DFT results

We ran DFT-LDA on the (010) RbKRe4As4 surface (#12) (4.0-Å-thick slab) and found that its near-Fermi-level density of states (DOS, window half-width ≈ 0.2 eV) is 0.989 states/eV per atom.
We ran r2SCAN meta-GGA on the (100) AgInSe2 surface (#129) (5.9-Å-thick slab) and found that its near-Fermi-level density of states (DOS, window half-width ≈ 0.2 eV) is 0.573 states/eV per atom.
We ran vdW-DF-cx on a two-dimensional crystal of HfSeTe (#156) (2-layer) and found that its near-Fermi-level density of states (DOS, window half-width ≈ 0.2 eV) is 0.221 states/eV per atom.
When the (100) CaBe2Ge2 surface (#129) (6.1-Å-thick slab) is calculated with DFT (PBE) (remark: doubtful: the k-mesh, or the interpolation on it, may be too coarse), the near-Fermi-level density of states (DOS, window half-width ≈ 0.2 eV) is 0.467 states/eV per atom.
When the (100) BaMgSi surface (#129) (6.9-Å-thick slab) is calculated with WC, the near-Fermi-level density of states (DOS, window half-width ≈ 0.2 eV) is 0.432 states/eV per atom.
We ran DFT (PBEsol) on the (010) surface of PtNi2Al3 (Cmmm) (18.5 Å film) and found that its near-Fermi-level density of states (DOS, window half-width ≈ 0.2 eV) is 0.385 states/eV per atom.
We ran DFT-LDA on a thin (111)-oriented layer of ScPt3 (thickness: approx. 9 Å) and found that its near-Fermi-level density of states (DOS, window half-width ≈ 0.2 eV) is 0.972 states/eV per atom.
We ran DFT (PBEsol) on the (001) rock-salt ZrC surface (14.1-Å-thick slab) and found that its near-Fermi-level density of states (DOS, window half-width ≈ 0.2 eV) is 0.163 states/eV per atom.
When PtCu2 (#71) is calculated with r2SCAN meta-GGA, the near-Fermi-level density of states (DOS, window half-width ≈ 0.2 eV) is 0.381 states/eV per atom and the average Fermi velocity is 6.904 10⁵ m/s.
When the (0001) hcp Ag surface (9.5-Å-thick slab) is calculated with SCC-DFTB (tight binding), the near-Fermi-level density of states (DOS, window half-width ≈ 0.2 eV) is 0.362 states/eV per atom.
We ran DFT (PBE) on the (001) Ir2Co3 surface (#71) (6.5-Å-thick slab) and found that its near-Fermi-level density of states (DOS, window half-width ≈ 0.2 eV) is 1.619 states/eV per atom, its degree of spin polarisation around EF is -20.18 % and its largest single-site spin moment (m_max) is 1.760 Bohr magnetons.
When the (110) HfTi2N3 surface (#139) (4.4-Å-thick slab) is calculated with r²SCAN+rVV10, the near-Fermi-level density of states (DOS, window half-width ≈ 0.2 eV) is 0.477 states/eV per atom.
We ran r2SCAN meta-GGA on the (11-20) RuCoNi surface (#156) (6.4-Å-thick slab) and found that its near-Fermi-level density of states (DOS, window half-width ≈ 0.2 eV) is 1.138 states/eV per atom, its degree of spin polarisation around EF is -26.99 % and its largest single-site spin moment (m_max) is 2.051 Bohr magnetons.
When the (110) CoNiAl2 surface (#123) (4.0-Å-thick slab) is calculated with DFT (PBEsol), the near-Fermi-level density of states (DOS, window half-width ≈ 0.2 eV) is 0.848 states/eV per atom.
We ran WC on the (101) CoNiSi4 surface (#123) (12.3-Å-thick slab) and found that its near-Fermi-level density of states (DOS, window half-width ≈ 0.2 eV) is 0.258 states/eV per atom.
When the (010) surface of ScMnAu4 (C2/m) (5.4 Å film) is calculated with DFT-LDA, the near-Fermi-level density of states (DOS, window half-width ≈ 0.2 eV) is 0.675 states/eV per atom, the degree of spin polarisation around EF is -8.36 % and the largest single-site spin moment (m_max) is 4.042 Bohr magnetons.